Calculated properties

At the DFT-r2SCAN level, tetragonal MnNi₉Sb₂ (space group P4/mmm, #123) shows a n(Sb 5p) per atom summed over filled states of 3.6 and an occupied Sb 5p band centre relative to E_F of -5.50 eV.
At the r²SCAN+rVV10 level, Y4PTe3 (space group I4/mmm) shows a n(Y 4d) per atom summed over filled states of 2.2, a n(P 3p) per atom summed over filled states of 4.0, an occupied P 3p band centre relative to E_F of -3.33 eV, a n(Te 5s) per atom summed over filled states of 1.6, an occupied Te 5s band centre relative to E_F of -12.93 eV and a n(Te 5p) per atom summed over filled states of 4.5.
At the DFT-r2SCAN level, triclinic Au₅Ga₂Sb₂ (space group P-1, #2) shows a n(Au 5d) per atom summed over filled states of 9.6, an occupied Au 5d band centre relative to E_F of -4.91 eV, a n(Ga 4s) per atom summed over filled states of 1.5, an occupied Ga 4s band centre relative to E_F of -6.23 eV, a n(Ga 4p) per atom summed over filled states of 2.1 and an occupied Ga 4p band centre relative to E_F of -4.12 eV.
According to DFT-r2SCAN, hexagonal Ag₃Sb₄V₂ (space group P6₃/mmc, #194) has a n(V 3d) per atom summed over filled states of 4.0, an occupied V 3d band centre relative to E_F of -1.52 eV, a n(Ag 4d) per atom summed over filled states of 9.8, an occupied Ag 4d band centre relative to E_F of -5.18 eV, a n(Sb 5s) per atom summed over filled states of 1.7 and an occupied Sb 5s band centre relative to E_F of -9.66 eV.
According to r²SCAN+U, rhombohedral AgK₂O₁₂Pu₃ (space group R-3m, #166) has a n(Pu 5f) per atom summed over filled states of 4.8, an occupied Pu 5f band centre relative to the VBM of -2.03 eV, a n(O 2p) per atom summed over filled states of 4.4 and an occupied O 2p band centre relative to the VBM of -2.40 eV.
At the DFT-r2SCAN level, rhombohedral Ce₃N₄ (space group R-3m, #166) shows a n(Ce 5d) per atom summed over filled states of 1.8, an occupied Ce 5d band centre relative to the VBM of -2.48 eV, a n(Ce 4f) per atom summed over filled states of 0.9, an occupied Ce 4f band centre relative to the VBM of -1.15 eV, a n(N 2p) per atom summed over filled states of 3.8 and an occupied N 2p band centre relative to the VBM of -1.75 eV.
At the r²SCAN+rVV10 level, C7H7CeN2O8 (space group P-1) shows a n(Ce 5d) per atom summed over filled states of 1.1, an occupied Ce 5d band centre relative to the VBM of -6.19 eV, a n(Ce 4f) per atom summed over filled states of 1.1, an occupied Ce 4f band centre relative to the VBM of -0.40 eV, a n(C 2p) per atom summed over filled states of 2.0 and an occupied C 2p band centre relative to the VBM of -7.59 eV.
At the DFT-r2SCAN level, hexagonal Ga₂TiZr₆ (space group P-62m, #189) shows a n(Zr 4d) per atom summed over filled states of 3.0, an occupied Zr 4d band centre relative to E_F of -1.29 eV, a n(Ti 3d) per atom summed over filled states of 3.0, an occupied Ti 3d band centre relative to E_F of -1.06 eV, a n(Ga 4s) per atom summed over filled states of 1.2 and an occupied Ga 4s band centre relative to E_F of -6.38 eV.
According to DFT-r2SCAN, monoclinic Ca₂IrO₆Sc (space group P2₁/c, #14) has a n(Sc 3d) per atom summed over filled states of 1.3, an occupied Sc 3d band centre relative to E_F of -4.13 eV, a n(Ir 5d) per atom summed over filled states of 6.3, an occupied Ir 5d band centre relative to E_F of -4.73 eV, a n(O 2p) per atom summed over filled states of 5.1 and an occupied O 2p band centre relative to E_F of -3.76 eV.
At the DFT-r2SCAN level, zircon-type O₄TbV shows a n(Tb 5d) per atom summed over filled states of 1.1, an occupied Tb 5d band centre relative to the VBM of -2.57 eV, a n(V 3d) per atom summed over filled states of 2.9, an occupied V 3d band centre relative to the VBM of -2.98 eV, a n(O 2p) per atom summed over filled states of 4.8 and an occupied O 2p band centre relative to the VBM of -1.91 eV.
At the DFT-r2SCAN level, orthorhombic Pt₂SnTl (space group Pmmn, #59) shows a n(Sn 5s) per atom summed over filled states of 1.4, an occupied Sn 5s band centre relative to E_F of -7.80 eV, a n(Sn 5p) per atom summed over filled states of 2.4 and an occupied Sn 5p band centre relative to E_F of -3.97 eV.
At the DFT-r2SCAN level, rhombohedral Cs₂HfO₁₂U₃ (space group R-3m, #166) shows a n(Cs 5p) per atom summed over filled states of 6.0, an occupied Cs 5p band centre relative to the VBM of -6.78 eV, a n(U 6d) per atom summed over filled states of 1.7, an occupied U 6d band centre relative to the VBM of -3.20 eV, a n(U 5f) per atom summed over filled states of 2.4 and an occupied U 5f band centre relative to the VBM of -1.93 eV.
According to r²SCAN+U+rVV10, trigonal Cl₉GeMn₂Tl₃ (space group P-3m1, #164) has a n(Tl 6s) per atom summed over filled states of 2.0, an occupied Tl 6s band centre relative to the VBM of -4.18 eV, a n(Tl 6p) per atom summed over filled states of 0.6, a n(Mn 3d) per atom summed over filled states of 5.2, an occupied Mn 3d band centre relative to the VBM of -3.36 eV and a n(Ge 4s) per atom summed over filled states of 1.9.
According to DFT-r2SCAN, monoclinic C₅Nb₅Sc (space group C2/m, #12) has a n(Sc 3d) per atom summed over filled states of 1.9, a n(Nb 4d) per atom summed over filled states of 3.9, a n(C 2p) per atom summed over filled states of 3.2 and an occupied C 2p band centre relative to E_F of -3.85 eV.
At the DFT-r2SCAN level, tetragonal CaGa₉Sc₂ (space group P4/mmm, #123) shows a n(Sc 3d) per atom summed over filled states of 2.1, an occupied Sc 3d band centre relative to E_F of -2.25 eV, a n(Ga 4s) per atom summed over filled states of 1.2, an occupied Ga 4s band centre relative to E_F of -6.13 eV, a n(Ga 4p) per atom summed over filled states of 2.1 and an occupied Ga 4p band centre relative to E_F of -3.52 eV.
At the DFT-r2SCAN level, trigonal GdK₃Nb₂O₈ (space group P-3m1, #164) shows a n(K 3p) per atom summed over filled states of 6.0, an occupied K 3p band centre relative to the VBM of -11.51 eV, a n(Gd 5d) per atom summed over filled states of 1.2, an occupied Gd 5d band centre relative to the VBM of -2.29 eV, a n(Gd 4f) per atom summed over filled states of 7.1 and an occupied Gd 4f band centre relative to the VBM of -1.67 eV.
At the r²SCAN+U level, rhombohedral EuF₆Pu (space group R-3m, #166) shows a n(Pu 5f) per atom summed over filled states of 4.9, an occupied Pu 5f band centre relative to E_F of -1.89 eV, a n(F 2p) per atom summed over filled states of 5.5 and an occupied F 2p band centre relative to E_F of -5.27 eV.
According to DFT-r2SCAN, monoclinic BaMnS₃ (space group C2/c, #15) has a n(Ba 5p) per atom summed over filled states of 6.0, an occupied Ba 5p band centre relative to the VBM of -12.70 eV, a n(Mn 3d) per atom summed over filled states of 5.3, an occupied Mn 3d band centre relative to the VBM of -3.45 eV, a n(S 3p) per atom summed over filled states of 4.9 and an occupied S 3p band centre relative to the VBM of -2.59 eV.
According to DFT-r2SCAN, orthorhombic GaSiSrZn₂ (space group Imm2, #44) has a n(Si 3p) per atom summed over filled states of 3.6 and an occupied Si 3p band centre relative to E_F of -3.04 eV.
According to DFT-r2SCAN, orthorhombic B₅F₃O₇Sr (space group Cmc2₁, #36) has a n(B 2p) per atom summed over filled states of 1.0, an occupied B 2p band centre relative to the VBM of -5.04 eV, a n(O 2p) per atom summed over filled states of 4.9, an occupied O 2p band centre relative to the VBM of -2.86 eV, a n(F 2p) per atom summed over filled states of 5.6 and an occupied F 2p band centre relative to the VBM of -3.39 eV.
According to DFT-r2SCAN, RbCuMnS2 (space group I-4m2) has a n(S 3p) per atom summed over filled states of 5.1 and an occupied S 3p band centre relative to the VBM of -3.39 eV.
According to DFT-r2SCAN, rhombohedral Al₄C₆Hf₃ (space group R-3m, #166) has a n(Hf 5d) per atom summed over filled states of 2.7, a n(Al 3p) per atom summed over filled states of 1.5, a n(C 2p) per atom summed over filled states of 3.7 and an occupied C 2p band centre relative to E_F of -2.87 eV.
According to DFT-r2SCAN, monoclinic In₃Sn₂Sr₂ (space group C2/m, #12) has a n(Sn 5p) per atom summed over filled states of 3.2 and an occupied Sn 5p band centre relative to E_F of -2.20 eV.
According to r²SCAN+U, triclinic F₄NiRh (space group P-1, #2) has a n(Ni 3d) per atom summed over filled states of 8.1, an occupied Ni 3d band centre relative to the VBM of -3.88 eV, a n(Rh 4d) per atom summed over filled states of 7.5, an occupied Rh 4d band centre relative to the VBM of -1.63 eV, a n(F 2p) per atom summed over filled states of 5.6 and an occupied F 2p band centre relative to the VBM of -5.51 eV.